First-principles data

| Formula | Symmetry | System | Theory | Remark | Result |
|---|---|---|---|---|---|
| Si₂H₆(ads) → SiH₃SiH₂(ads) + H(ads) on Si-terminated tetragonal MoSi₂(112), C₆H₆-precovered at 1.8 nm⁻² | - | slab cell with a surface area of 1.65 nm² | optB88-vdW//rev-vdW-DF2 | not checked against measurements; an adsorbed state may be short-lived | surface reaction energy ΔE, each adsorbate in its own cell -0.72 eV |
| monoclinic HfO2 | P21/c | Ba on Hf's site next to W on Hf's site, in its lowest form at each charge | r²SCAN | not checked against measurements | lowest principal elastic dipole moment at charge 0 (positive sign: defect expands the lattice) 11.2 eV; middle principal value of the elastic dipole tensor Pij at q = 0 (positive = expands the crystal) 22.7 eV; highest principal component of the elastic dipole tensor, P_max (charge state 0, positive for expansion of the host) 33.5 eV |
| low-cristobalite SiO₂ (101) facet terminated by single silanols at 4.9/nm² | - | surface O atom (bonded to H and Si, and to Al of the adsorbate; 0.1 Å below the adsorbate-free surface's top heavy atom) beside the adsorbed product of the step O-H* + O-AlCl2* → (O)2AlCl* + HCl (earlier: AlCl3 monomer binds at O-H and loses Cl as HCl), adsorbed at an areal density of 0.61/nm² | r2SCAN on r2SCAN+rVV10 geometries | the product may have lower forms | atoms-in-molecules (AIM) charge on O in the ground state -1.53 e; Q_Bader of O (final state, incl. core-hole charge) -0.90 e |
| wurtzite beryllium oxide | No. 186 | B(Be) center, charge -1, Cs symmetry, atom: the defect's B, with 3 O and 2 Be as neighbours | r²SCAN | - | highest single-atom vibrational wavenumber with all other atoms frozen 886 cm^-1; Einstein-oscillator wavenumber ν̃_E for one atom vibrating along its second-stiffest axis in an otherwise rigid lattice 781 cm^-1; Einstein wavenumber along the softest principal axis (all other atoms fixed) 729 cm^-1 |
| gas-phase ligand exchange Ir(hfac)(CO)2 + BH3 → IrH(CO)2 + BH2OC(CF3)(CHC(CF3)(O)) | - | hfac: hexafluoroacetylacetonate | ωB97X-D3(BJ) | - | entropy change at 298 K and 1 bar from the separated reactants to the singlet activated complex of step 2 of 2 -150.9 J/(mol K); zero-point vibrational energy (ZPVE) of the transition state relative to the separated reactants for singlet step 2 of 2 10.0 kJ mol⁻¹ |
| Si₀.₅Ge₀.₅(100) with each dimer bearing OH at its Si end and H at its Ge end, on alternating sides from dimer to dimer along the row | - | band of the Si-O stretch of O bonded to Mo and Si (mixed with the Mo-O stretch of O bonded to Mo and Si; bend of GeH bonded to three Si; one mode per cell) at the reacting site after the step O-H* + MoO2Cl2 → O-MoO2Cl* + HCl, 1.2 nm² per periodic cell | r2SCAN+rVV10 | one random arrangement of the alloy; the product may have lower forms | mean bond length ⟨r⟩ of the stretching bonds 1.692 Å; Cartesian spring constant between the bonded atoms along the internuclear axis 15.2 eV/Å²; band composition (share of the assigned motion) 32 % |
| bare tetragonal SrTiO3(001), TiO2-ended | - | ordered monolayer of the carboxylic acid C13H26O2 (R-COOH → RCOO* + H*, R = dodecyl, H* on a surface anion), Γ = 3.3 molecules nm⁻², 1/cell | r2SCAN+rVV10 on rev-vdW-DF2 geometries | not checked against measurements | per-molecule reaction energy ΔEr (from the uncoated surface and gaseous reactant, ΔEr < 0 favorable) -3.35 eV |
| amorphous Ga-Zn mixed oxide with a molar Ga-to-Zn ratio of 1:1 | - | O atom (bonded to 2 Ga and 2 Zn; 2.59 Å from the defect) at an O vacancy (charge +2; the missing O was bonded to 2 Ga and 1 Zn; nearest metals Ga at 1.8 Å, Zn at 2.5 Å, Ga at 2.6 Å, Ga at 2.7 Å and Ga at 3.4 Å) | r²SCAN | such values missed their lab check; a learned potential made the glass; includes a lasting rearrangement of the glass | ¹⁷O quadrupole coupling C_Q (eQV_zz/h) -4.14 MHz; asymmetry parameter η of the electric field gradient tensor 0.48 |